Task: estimate the HSEsol result for InN (space group F-43m) (+4.5% shear strain between [110] and [001]).
Answer: calculated smallest direct gap 0.441 eV, energy relative to the unstrained cell 9.668 meV/atom and shear stress 4.401 GPa
Experiment gives unstrained InN (zincblende, F-43m) a band gap of 0.61 eV (direct).

Task: estimate the HSE06+D3 result for ZrTiSnS6 (space group R3) (+1% biaxial strain in the (0001) plane).
Answer: calculated smallest direct gap 1.773 eV, energy relative to the unstrained cell 1.824 meV/atom and mean in-plane stress, positive in tension 1.507 GPa

Task: estimate the HSE06+D3 result for C10H34N4Rb2O22P4 (space group P-1).
Answer: calculated smallest direct gap 5.715 eV and hole mass (harmonic mean over directions) 6.640 m_e

Q: What does r2SCAN+D3(BJ) give for C16H11BrO (space group P1)?
A: The calculated smallest direct gap is 2.365 eV.

Task: estimate the r2SCAN meta-GGA result for Cd4ZnSTeSe3 (space group C2) (+2.4% uniaxial strain along [010]).
Answer: calculated smallest direct gap 0.980 eV

Q: What does r2SCAN+D4 give for 36H-silicon carbide (+4.5% uniaxial strain along [0001])?
A: The calculated smallest direct gap is 3.317 eV.
In experiments on unstrained SiC (cubic, F-43m), the smallest direct gap is 6.0 eV (300 K).

Task: estimate the B3LYP result for Mg2Cd2S3Se (space group R3m).
Answer: calculated smallest direct gap 2.628 eV

Task: estimate the r2SCANh result for C12H12S4 (space group P21/c) (at 0.5 GPa).
Answer: calculated smallest direct gap 2.194 eV

Task: estimate the HSE06 hybrid DFT result for Ba2HgSbBi (space group Cmc21) (+1.5% biaxial strain in the (001) plane, other dimensions held).
Answer: calculated smallest direct gap 0.232 eV

Q: What does HSE06+D3 give for POF (space group P21) (+2.4% uniaxial strain along [001])?
A: The calculated smallest direct gap is 5.716 eV and the hole mass (harmonic mean over directions) is 1.259 m_e.

Task: estimate the HSE06 hybrid DFT result for Li2InBiCl6 (space group R-3).
Answer: calculated smallest direct gap 3.795 eV

Q: What does HSE06+D3(BJ) give for C2H12Ga2N2 (space group P21/c) (at 8 GPa)?
A: The calculated smallest direct gap is 5.597 eV and the hole mass (harmonic mean over directions) is 1.296 m_e.

Q: What does HSE06 hybrid DFT give for CdSiH6 (space group R-3) (remark: doubtful)?
A: The calculated smallest direct gap is 0.621 eV.

Q: What does HSE06 hybrid DFT give for LiCu3ZrTe4 (space group P-43m) (+1.2% shear strain between [001] and [110])?
A: The calculated smallest direct gap is 2.667 eV, the median energy of the optical transitions is 4.976 eV, the energy relative to the unstrained cell is 0.148 meV/atom and the shear stress is 0.188 GPa.

Task: estimate the B1WC result for BeHg4Se5 (space group I-4) (+1.6% biaxial strain in the (100) plane) (remark: doubtful: the run may have ended in a false, metastable or unconverged electronic or spin state).
Answer: calculated smallest direct gap 0.152 eV

Q: What does sX-LDA give for HfZrTiO6 (space group I4mm)?
A: The calculated smallest direct gap is 3.160 eV.

Task: estimate the HSE06 hybrid DFT result for CaB2O3F2 (space group P31m) (on the lattice of SrB2O3F2).
Answer: calculated smallest direct gap 8.249 eV, elastic constant C11 193.3 GPa, elastic constant C12 55.45 GPa, elastic constant C13 -13.55 GPa, elastic constant C33 97.28 GPa and elastic constant C44 -38.31 GPa

Task: estimate the r2SCAN+D3(BJ) result for In3GaS4 (space group Cm) (-2% biaxial strain in the (100) plane).
Answer: calculated smallest direct gap 1.693 eV

Task: estimate the HLE17 result for Cs2TlBiCl6 (space group Fm-3m).
Answer: calculated smallest direct gap 2.946 eV

Q: What does GW (G0W0 from HSE06) give for In3Al2P3Sb2 (space group Imm2) (+0.5% uniaxial strain along [100])?
A: The calculated smallest direct gap is 1.314 eV.

Q: What does M06-2X give for Rb2K2MgP2 (space group R-3m)?
A: The calculated smallest direct gap is 2.776 eV.

Task: estimate the r2SCAN+rVV10 result for Cs2SiS3 (space group C2/m) (+2% uniaxial strain along [100]).
Answer: calculated smallest direct gap 3.373 eV

Task: estimate the r2SCANh result for SrB2PbO6 (space group R-3) (+3% biaxial strain in the (0001) plane, other dimensions held).
Answer: calculated smallest direct gap 3.707 eV

Q: What does DFT (PBEsol) give for K2MgC2O6 (space group R-3m)?
A: The calculated smallest direct gap is 4.016 eV.